Simulation summary

[LDA on r2SCAN+rVV10 geometries] ferroelectric o-phase (Pca21) Hf0.5Zr0.5O2 (001) layer between two grounded Mo (110) contacts, single-domain ordered alloy film of 8 cation planes at a biaxial strain of +2%, atomically sharp contacts to bcc molybdenum strained to match it, polarization with respect to the cubic fluorite phase (remark: the same calculation in r2SCAN+rVV10 missed its lab check; includes any change in the interface's bonding): change in electron Schottky barrier height on polarization reversal (P away from minus toward the electrode) = -0.15 eV
[r2SCAN meta-GGA] germanium, Bi–C defect pair (BiGe–CGe), at the measured lattice, charge 0, C3v symmetry, local vibrational mode: the highest of 2, 2-fold degenerate (remark: the cell may be too small): harmonic wavenumber = 554 cm^-1, harmonic vibrational frequency (64-site supercell, single k-point) = 530 cm^-1, harmonic vibrational wavenumber after ¹²C → ¹³C isotopic substitution of the defect's C = 534 cm^-1
[r2SCAN on r2SCAN+rVV10 geometries] InGaZnO4 (amorphous), reaction In-O + H2 → In-H + H-O of one molecule with one In-O bond, single 2.2 Å bond chosen for low E_TS, 5 O around the attacked In, 2 Zn and 2 In around the leaving O, whose other bonds make 103°, 104° and 105° with this one (remark: barely checked against measurements; a learned potential made the glass; other bonds change too; probably about 0.2 eV too low, to judge by coupled cluster on molecules; the search is unsure in glasses with a metal; reducing the cations instead may be far more favourable; next to no barrier is left with zero-point energy): activation energy relative to the molecule's lowest-energy state next to the bond = 0.04 eV
[r2SCAN meta-GGA] an O vacancy holding one H in amorphous In-W-Zn oxide (In:W:Zn = 3:1:2), charge -1, with H bonded to Zn at 1.59 Å, Zn at 1.98 Å, and 2.56 Å from the nearest O (remark: a learned potential made the glass; this method's wavenumbers just missed their lab check): largest harmonic wavenumber of the hydrogen vibrations = 1665 cm^-1, Bader charge of H = -0.40 e
[optB88-vdW//rev-vdW-DF2] the reaction Rh(CH2CHCHCH2)(Cp)* → Rh(cyclo[CCHCHCHCH])(CH2CHCHCH2)* + H* on Rh(111) precovered with 12.7 H per nm², 1.57 nm² cell (remark: the same calculation in rev-vdW-DF2 missed its lab check on clean surfaces' barriers; an adsorbate's ring lies on the surface, and has nearly left its metal; an adsorbed state may be short-lived; the barrier may be too high, as the path starts above the reactants' lowest state): intrinsic activation energy of the surface step, from the adsorbed reactant = 1.39 eV
[RPBE on r2SCAN geometries] ZrC (Fm-3m), Fe migration by the vacancy mechanism, on C's site, paired with a vacancy of C (remark: not checked against measurements): solute–vacancy binding energy (positive = attractive) = 0.24 eV
[r2SCAN meta-GGA] hexagonal La2O3 (P-3m1), Al on La's site next to Ge on La's site, charge -1 (remark: such values missed their lab check, which had only other elements): La 3d core-electron binding energy shift ΔCEBE referenced to defect-free bulk (initial-state model, mean of 2 atoms at a distance of 3.2 Å from the defect centre) = 0.03 eV, initial-state La 3d BE shift vs. pristine bulk (one atom, 5.0 Å from defect center) = 0.09 eV, La 3d core-electron binding energy shift ΔCEBE referenced to defect-free bulk (initial-state model, mean of 2 atoms at a distance of 5.9 Å from the defect centre) = -0.41 eV, initial-state La 3d BE shift vs. pristine bulk (one atom, 6.9 Å from defect center) = -0.32 eV
[r2SCAN meta-GGA] non-polar orthorhombic Hf0.5Zr0.5O2 (space group Pbcn) doped with 6.25 cat.% Sn, polar-phase (001) in-plane lattice, ε_∥ = 0%, this phase in its lowest-energy epitaxial orientation, single quasirandom Hf15Zr15Sn2O64 supercell (remark: not checked against measurements): energy referenced to the polar Pca21 film = 41.7 meV per formula unit
[r2SCAN with semicore states] amorphous In-Zn oxide (In:Zn = 2:1), O atom (bonded to 1 In and 2 Zn at 1.92 to 2.17 Å), defect-free, quenched sample 3 (remark: such values missed their lab check; a learned potential made the glass): ¹⁷O NMR quadrupolar coupling parameter C_Q = -1.98 MHz
[HSE06-D3(BJ)//r2SCAN+rVV10] clean InN (10-10), reaction C3H8(g) → CH(CH3)2* + H* (dissociative adsorption; CH(CH3)2 goes to the In atom and H to the N atom) at two bonded surface atoms (bare In and bare N), surface cell area 1.61 nm² (remark: not checked against measurements): ΔE_ads before reaction (negative if bound) = -0.57 eV, reaction energy relative to the separated reactants = -1.84 eV
[HSE06-D3(BJ)//r2SCAN+rVV10] (01-12) surface of InF3, reaction In* + 3 F* + THF(g) → In vacancy + InF3(THF)(g) at a top In atom (originally bonded to 6 F), surface unit cell of 1.17 nm² (remark: not checked against measurements): overall energy of reaction per atom etched = 3.57 eV
[BEEF-vdW on rescaled rev-vdW-DF2 geometries] Ru in place of one Si atom 5.0 Å below the Ni/Si-terminated NiSi(010) surface, axes b < a < c (remark: the same calculation in rev-vdW-DF2 missed its lab check on pure metals): substitution energy of Ru for Si relative to bulk Ru and bulk Si = 2.51 eV
[r2SCAN meta-GGA] amorphous Ga-Zn mixed oxide with a molar Ga-to-Zn ratio of 1:1, O atom (bonded to 4 Zn; 2.95 Å from the defect) at an O vacancy (charge 0; the missing O was bonded to 2 Ga and 2 Zn; nearest metals Ga at 1.2 Å, Ga at 1.6 Å, Zn at 2.4 Å, Zn at 2.4 Å and Zn at 3.4 Å) (remark: such values missed their lab check; a learned potential made the glass): ¹⁷O NMR quadrupolar coupling parameter C_Q = 2.67 MHz, quadrupolar asymmetry parameter η_Q = 0.88
[r2SCAN meta-GGA] a-Ga2O3, O atom (bonded to 3 Ga; 3.43 Å from the defect) (the lower in shift of 2 such) at interstitial H (charge -1; as H on metal; nearest metals Ga at 1.7 Å, Ga at 1.8 Å, Ga at 2.6 Å, Ga at 2.9 Å and Ga at 3.2 Å) (remark: not checked against measurements; a learned potential made the glass; usually not the lowest form at this charge; without the cell's charged background, about 0.2 eV higher per unit of positive charge; with the core hole its sign may differ): O 1s binding energy shift without final-state effects, relative to the O average in the defect-free film = -0.55 eV, initial-state oxygen 1s core-electron binding energy minus that of the same atom without the defect = -0.45 eV
[r2SCAN meta-GGA] P-4m2 phase of InAlP2 in which tin substitutes for 12.5% of the indium atoms (1.4×10²¹ dopants per cm³), periodically doped ordered alloy, neutral impurities, r2SCAN cell parameters from before doping (remark: not checked against measurements): spin-orbit correction to the Fermi energy measured from the conduction band minimum of the undoped host with rigid bands at the same electron density = 0.023 eV
[r2SCAN meta-GGA] O vacancy with 2 added H atoms near the amorphous La2O3/amorphous SiO2 interface, d_int = 0.5 Å (in a-La2O3, from interface #1) (remark: one site in one model; shallow levels aren't counted; the passivant doesn't stay bonded at the defect; includes a wider rearrangement of the stack; its depth differs with its charge): equilibrium charge state for E_F = E_VBM of a-La2O3 = 4 e, stable charge state with the Fermi level at the conduction band minimum of a-La2O3 = 0.00 e
[r2SCAN meta-GGA] bromellite (beryllium oxide), Ta incorporated on the Be sublattice (TaBe) (remark: the spin is unsure): μ_Ta in the PAW sphere at defect charge state q = -2 = 0.51 μ_B
[r2SCAN+rVV10 with PBEsol's Born charges and ε∞] (Sc, Sb) co-doped anatase TiO2 (1 Sc_Ti + 1 Sb_Ti in 16 f.u.), lowest-energy configuration located, no residual stress, space group Pm, ideal anatase a ≤ b, single domain, 0 K, constant-strain (clamped) conditions (remark: this method missed its lab check): average static dielectric constant = 48.4, static dielectric constant along a = 66.6, static κ along the b axis = 54.1, static k value in the c direction = 24.4
[r2SCAN+rVV10] ferroelectric o-phase (Pca21) ZrO2 (111) layer between two grounded Ru (0001) contacts, 6 cation planes thick, hcp Ru strained to fit the film, abrupt single-domain model, polarization counted from cubic fluorite, with 1 O removed for each outermost cation at its top interface, polarized away from the top interface (remark: not checked against measurements): fraction of the bulk out-of-plane polarization retained at the center of the film = 120 %
[LAK on r2SCAN geometries] amorphous indium gallium zinc oxide with an atomic ratio of In:Ga:Zn = 3:1:1, O atom (bonded to 2 In and 1 Zn; 3.66 Å from the defect) at an O vacancy holding one H (charge -1; as H on metal; the missing O was bonded to 3 In and 1 Zn; nearest metals In at 2.0 Å, Zn at 2.2 Å, In at 2.3 Å, In at 2.3 Å and Ga at 3.0 Å) (remark: such values missed their lab check; a learned potential made the glass; it may ionize in a larger cell; metals trap two of the electrons, and in HSE06 such forms are almost never as stable as charge +1; includes a lasting rearrangement of the glass): ¹⁷O NMR quadrupolar coupling parameter C_Q = 5.53 MHz
[DFT-LDA] wurtzite ZnO with Ge on 2.08% of the cation sites and compensating vacancies on 2.08% of the cation sites, stress-free, one quasi-random Zn46GeO48 cell, single domain (remark: not checked against measurements): piezoelectric tensor component e33 = 1.29 C m⁻², piezoelectric tensor component e31 = -0.69 C m⁻², piezoelectric tensor component e15 = -0.52 C m⁻², effective thin-film piezoelectric coefficient e31,f = -1.34 C m⁻²
[B2GP-PLYP-D3(BJ)//ωB97X-D3(BJ)] gas-phase dissociative ionization e⁻ + SeMe(NHtBu) → SeMe + NHtBu⁺ (rearranged) + 2 e⁻ (remark: not checked against measurements): thermodynamic threshold energy at 0 K = 7.19 eV
[r2SCAN-D4/SMD//B3LYP-D4 with 12 explicit outer waters] formation of [Au(C3H4N2)2(H2O)2]³⁺ from [Au(C3H4N2)(H2O)3]³⁺ and C3H4N2 in water with loss of H2O, ligand, in any protonation state: pyrazole (remark: the same calculation in ωB97M-V/SMD missed its lab check; the method's mean absolute error on like measurements is 2.9 log units): common logarithm of the equilibrium binding constant at 25 °C = 7.9
[r2SCAN meta-GGA] amorphous indium gallium zinc oxide with an atomic ratio of In:Ga:Zn = 4:1:1, O atom (bonded to 3 In and 1 Zn; to 2 In and 1 Zn without the defect; 3.60 Å from the defect) at an O vacancy holding two H (charge +2; as one H on metal and a hydroxyl; the missing O was bonded to 4 In; nearest metals In at 2.1 Å, In at 2.3 Å, In at 2.5 Å, In at 2.6 Å and Ga at 3.3 Å) (remark: such values missed their lab check; a learned potential made the glass): ¹⁷O NMR quadrupolar coupling parameter C_Q = 3.60 MHz, quadrupolar asymmetry parameter η_Q = 0.89